crystal, space group, case, method, remark, result
Al-terminated Al3Ti(110) surface with one Al atom at 4.0 Å depth replaced by Br, -, -, rev-vdW-DF2, -, Br z-coordinate relative to the top atoms of the clean slab (positive towards vacuum) -3.95 Å; off-centre displacement of the bromine atom 0.02 Å; closest bromine–titanium contact distance 2.58 Å; closest bromine–aluminum contact distance 2.99 Å; partial charge on Br from Bader analysis -0.99 e; max. host atom displacement 0.15 Å
a 3-atom Ag cluster on bare TiC(100), -, lowest heaped or upright form, r2SCAN+rVV10, -, "shortest intracluster Ag–Ag distance 2.65 Å; shortest distance to a surface C atom 2.16 Å; Q_Bader of the cluster 0.13 e; Hirshfeld net spin population N↑ − N↓ of the cluster 0.0 Bohr magnetons; E_adh (vs. isolated cluster at its as-adsorbed geometry, positive if bound) 4.00 eV"
third transition state in the aqueous cleavage of the Si-N bond of Si(NH2)2(OH)-NHSiH3 (a cluster model of silicon nitride) by F⁻, -, "3 further explicit waters, etchant at 1 mol/L, associative path; at this point: Si-N breaks and H transfer", ωB97M-V/SMD//B3LYP-D4, -, Wiberg bond order (WBO) of the silicon–nitrogen bond to the leaving group 0.20; intrinsic atomic orbital partial charge on the central silicon atom 1.82 e; partial charge on the leaving nitrogen from intrinsic atomic orbital analysis -0.98 e
the reaction BHCl2* → BCl2* + H* on Cu(111), -, -, optB88-vdW//rev-vdW-DF2, the same calculation in rev-vdW-DF2 missed its lab check, energy barrier for the surface reaction from the adsorbed initial state 0.59 eV; transition-state energy referenced to the vapour-phase reactant -0.03 eV
(0001) face of 4H-SiC with one hydrogen atom bonded to every surface silicon atom, -, "etch step (*C)3SiH + CH3(g) → (*C)3Si• + CH4(g) (CH3• taking H), 0.98 nm² cell", HSE06-D3(BJ)//r2SCAN+rVV10, on the hexagonally stacked one of this polytype's two terraces, vacuum-referenced energy of the slab's lowest unoccupied state after reaction and desorption of any volatile product -3.42 eV
3-monolayer-thick MoS2 film stacked AbA/BcB/AbA, -, "sites lettered from the bottom, anions in capitals, in an applied vertical field D/ε0, positive upward, atoms held fixed, steps are vacuum above minus below, without the applied field's own drop", rev-vdW-DF2, not checked against measurements, potential jump in a 2 V/nm applied perpendicular field 3137.7 mV
the gas-phase dissociation TeH(NCO)⁻ → TeH + NCO⁻, -, -, ωB97M-V//ωB97X-D3(BJ), not checked against measurements, E_diss at 0 K 0.50 eV
the gas-phase dissociative electron attachment e⁻ + AcOEt → CH3CHOC(O)CH3 + H⁻, -, parent molecule: ethyl acetate, r2SCAN-D4//ωB97X-D3(BJ), not checked against measurements, "E_th (thermochemical, 0 K) 3.18 eV"
"(Mg, Ta)-codoped w-AlN with Mg on 25% and Ta on 12.5% of cation sites", -, "(0001) film at +1% biaxial strain, one quasi-random Al30Mg12Ta6N48 cell, lowest unconstrained path found for polarization reversal in 48 formula units", HSE06 on r2SCAN+rVV10 geometries, not checked against measurements, polarization switching barrier 56.9 meV per formula unit
In-Zn-O in the amorphous phase (In:Zn at. ratio 1:5), -, "Zn atom (bonded to 3 O and 1 H; to 4 O without the defect; 1.73 Å from the defect) at an O vacancy holding one H (charge -1; as H on metal; the missing O was bonded to 1 In and 3 Zn; nearest metals Zn at 1.8 Å, Zn at 2.2 Å, In at 2.3 Å, Zn at 2.5 Å and Zn at 3.1 Å)", LAK on r2SCAN geometries, "such values missed their lab check; a learned potential made the glass; it may ionize in a larger cell; metals trap two of the electrons, and in HSE06 such forms are almost never as stable as charge +1", ⁶⁷Zn quadrupolar coupling constant C_Q -20.8 MHz
RuO3 adsorbed on Ru(0001), -, -, detailed balance with unit sticking on r2SCAN+rVV10//rev-vdW-DF2, the same calculation in rev-vdW-DF2 missed its lab check on binding energies, log10(k_d/s⁻¹) for desorption at 200 °C -40.5; log10(k_d/s⁻¹) for desorption at 300 °C -30.3; log10(k_d/s⁻¹) for desorption at 400 °C -23.1
the Ta vacancy on Si-terminated CuAl2-type Ta2Si(211), -, ideal cut, PBEsol + transition-state theory with r2SCAN vibrations, "the same calculation in r2SCAN missed its lab check on pure metals' adatoms; another, rearranged cut of this plane is lower; this ideal face wouldn't be stable in equilibrium", "log10 of the defect diffusion coefficient along [-111] in cm²/s at 300 °C -15.7; log10 of the mass-transfer surface diffusivity δ_s·D_s in cm^3/s along [-111] at 100 °C, stoichiometric composition -35.9; log10 of the mass-transfer surface diffusivity δ_s·D_s in cm^3/s along [-111] at 300 °C, stoichiometric composition -27.0; log10 of the mass-transfer surface diffusivity δ_s·D_s in cm^3/s along [-111] at 400 °C, stoichiometric composition -24.5"
amorphous SiO2 with 4.1 OH groups per square nanometer, -, "reaction O-H* + Si(OMe)4 → O-Si(OMe)3* + MeOH (first ligand exchange), 1.45 nm² cell", transition-state theory on RPBE//r2SCAN+rVV10, r2SCAN+rVV10 missed its lab check on barriers; a higher saddle may lie on the way; one patch of a glass that a learned potential made, log10 k_ads→TS (k in s⁻¹) at 100 °C -5.3; log10 k_ads→TS (k in s⁻¹) at 200 °C -1.6
bare tungsten(110), -, "MoCl5 adsorbed on a full inhibitor layer of HCOOH (bound by HCOOH → CHO2* + ½ H2; 7.4 per nm²), less one molecule per cell,, 1.48 nm² cell", transition-state theory on rev-vdW-DF2//r2SCAN+rVV10, not checked against measurements; with estimated vibrations, molecular desorption activation energy from the local Arrhenius slope at 400 °C 1.68 eV; log10 of the molecular desorption rate constant in s⁻¹ at 250 °C 2.5; log10 of the molecular desorption rate constant in s⁻¹ at 400 °C 6.1; log10 of the molecular desorption rate constant in s⁻¹ at 550 °C 8.4
copper dialuminide (CuAl2), "I4/mcm, no. 140", "migration of a lattice Cu atom into a neighboring V_Cu site, 2.4 Å jump with fractional vector 0, 0, -0.5", PBEsol, not checked against measurements, migration energy E_m 0.81 eV
SiClF3 adsorbed on Mo/Si-terminated tetragonal MoSi2(110), -, -, rev-vdW-DF2, this method missed its lab check on binding energies, "ΔG_ads (harmonic approximation, 200 °C, 10 Pa) 0.72 eV; ΔG_ads (harmonic approximation, 300 °C, 10 Pa) 0.95 eV; ΔG_ads (harmonic approximation, 400 °C, 10 Pa) 1.18 eV"
a-SiC:H with 42 at.% H (modeled as Si40C44H60), -, "reaction Si-C + H2 → Si-H + H-C of one molecule with one Si-C bond, at one 1.88 Å bond picked as typical, with the attacked Si bonded to 1 H and 3 C, and the leaving C to 2 H and 2 Si at angles of 108°, 111° and 112° to the bond", rev-vdW-DF2 on r2SCAN+rVV10 geometries, the same calculation in r2SCAN+rVV10 missed its lab check on reaction energies; the glass is a bond-switching model, "energy change on reaction, starting from the free gas and the gas-free glass (negative when favoured) 0.27 eV"
gaseous CoFCl2⁻, -, "quartet, anion of: dichlorofluorocobalt", ωB97X-D3(BJ), -, zero-point vibrational energy 0.096 eV
isolated system of one neutral argon atom and one neutral thallium atom, -, "lowest electronic state found, relative to the separate atoms", scalar-relativistic LDA, "not checked against measurements; lacks spin-orbit coupling, which matters here", V(r = 1.6 Å) 17.22 eV; V(r = 1.8 Å) 8.268 eV; V(r = 2 Å) 3.917 eV; V(r = 2.2 Å) 1.775 eV; V(r = 2.4 Å) 0.726 eV; V(r = 2.6 Å) 0.228 eV
bare molybdenum(110), -, "reaction GaCl3 → GaCl2* + Cl* at a full inhibitor layer of aniline (bound by aniline → C6H6N* + ½ H2; 2.6 per nm²), less one molecule per cell,, 1.54 nm² cell, gas at 10 Pa", transition-state theory on optB88-vdW//r2SCAN+rVV10, "not checked against measurements; from a constrained structure, not a true saddle; other bonds change too; the top may be a constrained point on the way into the layer; with estimated vibrations", "base-10 logarithm of the per-site net rate in s⁻¹ at 150 °C, assuming no competing reactions -4.2; base-10 logarithm of the per-site net rate in s⁻¹ at 250 °C, assuming no competing reactions -0.8; base-10 logarithm of the per-site net rate in s⁻¹ at 350 °C, assuming no competing reactions 1.1"
"bare, unpassivated (10-10) AlN", -, "surface Al atom (bonded to 3 N, and to O of the adsorbate; 0.1 Å above the adsorbate-free surface's top heavy atom) beside reacted MeOH (split into CH3O (on Al) and H (on N)), coverage 1.08 per nm²", PBEsol ΔSCF on r2SCAN+rVV10 geometries, "its lab check passed, but had no case like this; its calibration, in a metal, may not carry over; other products may be lower", Al 2p3/2 XPS binding energy referred to the vacuum level of the surface before adsorption and calibrated to a single measured peak 77.76 eV
amorphous indium gallium zinc oxide with an atomic ratio of In:Ga:Zn = 1:2:1, -, "Zn atom (neighbours O at 1.93, 1.99, 2.05 and 2.08 Å; nearest metal Ga at 2.88 Å; 2.45 Å from the defect) at interstitial H (charge +1; as a hydroxyl; nearest metals Ga at 2.4 Å, Ga at 2.4 Å, Zn at 2.4 Å, Ga at 2.7 Å and Zn at 2.8 Å)", HSE06 on r2SCAN geometries, such values missed their lab check; a learned potential made the glass, ⁶⁷Zn quadrupolar coupling constant C_Q -19.1 MHz; quadrupole asymmetry parameter η 0.76
Al2O3 on the In-terminated InP(001) surface, -, P atom (bonded to 4 In at 2.52 to 2.65 Å; 2.0 Å into the InP from the interface) in a stack, HSE06, one small model of the interface, ground-state IAO charge of P -0.35 e
amorphous HfO2 surface bearing 6.7 OH groups per nm², -, "reaction O-H* + HfCl4 → O-HfCl3* + HCl at a full inhibitor layer of benzenethiol (bound by PhSH + OH* → C6H5S* + H2O; 4.2 per nm²), less one molecule per cell,, 1.19 nm² cell, gas at 10 Pa", transition-state theory on optB88-vdW//r2SCAN+rVV10, not checked against measurements; a higher saddle may lie on the way; no saddle was found; one patch of a glass that a learned potential made; the products lie above the transition state; with estimated vibrations, "base-10 logarithm of the per-site net rate in s⁻¹ at 150 °C, assuming no competing reactions -2.5; base-10 logarithm of the per-site net rate in s⁻¹ at 250 °C, assuming no competing reactions -1.6; base-10 logarithm of the per-site net rate in s⁻¹ at 350 °C, assuming no competing reactions -1.0"